Si3≡C• dangling bond near the SiO2/4H-SiC(11-20) interface, 0.9 Å deep in the 4H-SiC, measured from interface 2
functional: HISS
remark: one site in one model; the same calculation in HSE06 failed its lab check
(0/-1) charge transition level above the VBM of 4H-SiC: 2.40 eV